Calculated properties

Formula  System  Method  Electron affinity (EA) [eV]
cubic mercuric fluoride  (110) surface, outermost layer HgF2, subsurface HgF2, from the bulk band edges  hybrid DFT (HSE06)  5.7
high-temperature monoclinic bismuth phosphate  (101) surface, outermost layer O, subsurface O and BiP, from the bulk band edges  hybrid DFT (HSE06)  3.0